rhombohedral Zn$_7$S$_6$Se (R3m, no. 160), V$_{S}^{×}$ (site 3 of 6), 42 atoms per supercell, pure elements as reference / PET-OMat-S (machine-learned potential) / formation enthalpy: 3.62 eV
WPd12In3 (P4/mmm), neutral Pd vacancy (site 5 of 5), 32-atom cell, from the pure elements / r²SCAN / formation enthalpy: 1.17 eV
monoclinic Pd$_6$CuIn$_5$ (C2/m, no. 12), V$_{Pd}^{×}$ (next to 2 Cu, 6 In and 6 Pd), 24 atoms per supercell, pure elements as reference / r²SCAN / formation enthalpy: 0.87 eV
PdAu4Ag5 (P4/mmm), neutral Pd-on-Au antisite (site 2 of 2), 40-atom cell, from the pure elements / LDA (remark: doubtful: it includes the strain energy of another functional's geometry) / formation enthalpy: 0.02 eV
Ge8S3Se5 (P1), neutral Ge vacancy (site 6 of 6), 32-atom cell, from the pure elements / MACE-MPA-0 (machine-learned potential) (remark: doubtful: it includes the strain energy of another functional's geometry) / formation enthalpy: 0.55 eV
tetragonal Zr$_4$IrGa (I422, no. 97), B$_{i}^{×}$, 24 atoms per supercell, pure elements as reference / r²SCAN / formation enthalpy: 0.31 eV
trigonal Ti$_2$TaB$_6$ (P$\bar{3}$1m, no. 162), V$_{Ta}^{×}$, 54 atoms per supercell, pure elements as reference / r²SCAN / formation enthalpy: 2.95 eV
trigonal NiZn$_2$Al$_6$ (P31m, no. 157), V$_{Zn}^{×}$, 27 atoms per supercell, pure elements as reference / r²SCAN / formation enthalpy: 1.10 eV
HfZrTa4 (F-43m), neutral Hf-on-Zr antisite, 24-atom cell, from the pure elements / BEEF-vdW (remark: doubtful: it includes the strain energy of another functional's geometry) / formation enthalpy: 0.01 eV
trigonal Sc$_6$WSb$_2$ (P31m, no. 157), V$_{Sb}^{×}$, 27 atoms per supercell, pure elements as reference / r²SCAN / formation enthalpy: 4.04 eV
monoclinic Ge$_7$S$_2$Se$_3$Te$_2$ (Cm, no. 8), F$_{i}^{×}$, 42 atoms per supercell, pure elements as reference / GAM (remark: doubtful: it includes the strain energy of another functional's geometry) / formation enthalpy: -1.86 eV
Mg2YAg (Cmcm), neutral B interstitial, 32-atom cell, from the pure elements / GGA-PBEsol / formation enthalpy: 1.02 eV
cubic CaYAuAg (F$\bar{4}$3m, no. 216), V$_{Ca}^{×}$, 32 atoms per supercell, pure elements as reference / BLYP (remark: doubtful: it includes the strain energy of another functional's geometry) / formation enthalpy: 1.64 eV
Pt2CuGa (P4/mmm), neutral Ga vacancy, 32-atom cell, from the pure elements / r²SCAN / formation enthalpy: 2.44 eV
monoclinic Tl$_2$PbHfS$_4$ (C2/c, no. 15), Hf$_{Pb}^{×}$, 32 atoms per supercell, pure elements as reference / r2SCAN+rVV10 / formation enthalpy: -0.46 eV
tetragonal Sc$_6$ZnIn (P4/mmm, no. 123), B$_{i}^{×}$, 32 atoms per supercell, pure elements as reference / GGA-PBEsol (remark: doubtful: the cell, or its vacuum, may be too small for this result) / formation enthalpy: 0.02 eV
La2RuN3 (Immm), neutral La vacancy, 30-atom cell, from the pure elements / r2SCAN+SOC (remark: doubtful: it includes the strain energy of another functional's geometry) / formation enthalpy: 7.19 eV
monoclinic MgCd$_2$ZnO$_4$ (Cm, no. 8), V$_{Cd}^{×}$ (site 4 of 4), 32 atoms per supercell, pure elements as reference / LDA (remark: doubtful: it includes the strain energy of another functional's geometry) / formation enthalpy: 5.64 eV
Ca2InBi5 (I4/mmm), neutral In interstitial, 32-atom cell, from the pure elements / HSE (remark: doubtful: it includes the strain energy of another functional's geometry) / formation enthalpy: 1.25 eV
rhombohedral Ni$_4$Ga$_3$Ge (R3, no. 146), Ga$_{Ni}^{×}$ (next to 6 Ga, 1 Ge and 6 Ni), 32 atoms per supercell, pure elements as reference / SOGGA (remark: doubtful: it includes the strain energy of another functional's geometry) / formation enthalpy: 1.89 eV
triclinic NbS$_2$F$_2$ (P$\bar{1}$, no. 2), S$_{i}^{×}$, 30 atoms per supercell, pure elements as reference / rVV10 / formation enthalpy: 1.64 eV
tetragonal Ti$_2$NbRh$_3$ (P4/mmm, no. 123), V$_{Rh}^{×}$ (14-fold site), 24 atoms per supercell, pure elements as reference / optB86b-vdW (remark: doubtful: it includes the strain energy of another functional's geometry) / formation enthalpy: 2.26 eV
hexagonal Mo$_2$Ir$_3$Rh$_3$ (P$\bar{6}$m2, no. 187), Mo$_{Ir}^{×}$, 24 atoms per supercell, pure elements as reference / BEEF-vdW (remark: doubtful: it includes the strain energy of another functional's geometry) / formation enthalpy: 0.25 eV
cubic ordered Hf$_{0.5}$Ti$_{0.5}$Al$_2$ (F$\bar{4}$3m, no. 216), Ti$_{Hf}^{×}$, 48 atoms per supercell, pure elements as reference / rVV10 (remark: doubtful: it includes the strain energy of another functional's geometry) / formation enthalpy: 0.32 eV
orthorhombic In$_2$Ga$_2$P$_3$As (Amm2, no. 38), O$_{i}^{×}$, 32 atoms per supercell, pure elements as reference / GGA-PBEsol / formation enthalpy: -1.51 eV
tetragonal HfTiGe (P4/nmm, no. 129), V$_{Hf}^{×}$, 24 atoms per supercell, pure elements as reference / HSE (remark: doubtful: it includes the strain energy of another functional's geometry) / formation enthalpy: 4.30 eV
monoclinic Cd$_7$ZnS$_2$Se$_6$ (Pm, no. 6), V$_{S}^{×}$ (next to 4 Cd), 32 atoms per supercell, pure elements as reference / HSE / formation enthalpy: 2.95 eV
rhombohedral Rb$_4$CaBr$_6$ (R$\bar{3}$c, no. 167), V$_{Rb}^{×}$ (6-fold site), 44 atoms per supercell, pure elements as reference / GGA-PBEsol / formation enthalpy: 4.59 eV
hexagonal Ni$_7$Ge$_4$ (P$\bar{6}$m2, no. 187), V$_{Ni}^{×}$ (site 1 of 4), nickel-rich, 33 atoms/cell / HSE (remark: doubtful: it includes the strain energy of another functional's geometry) / formation enthalpy: 0.17 eV
VNi2Si3 (R3m), neutral Si-on-Ni antisite (next to 5 Si and 3 V), 24-atom cell, from the pure elements / OFR2 (remark: doubtful: it includes the strain energy of another functional's geometry) / formation enthalpy: 2.03 eV
tetragonal ScHf$_2$Pt$_2$ (P4/mbm, no. 127), Hf$_{Sc}^{×}$, 30 atoms per supercell, pure elements as reference / PET-MAD-S 1.6 (machine-learned potential) / formation enthalpy: 0.32 eV
tetragonal SnGe$_{11}$ (P$\bar{4}$m2, no. 115), V$_{Ge}^{×}$ (site 4 of 6), germanium-rich, 24 atoms/cell / HSE (remark: doubtful: it includes the strain energy of another functional's geometry) / formation enthalpy: 3.04 eV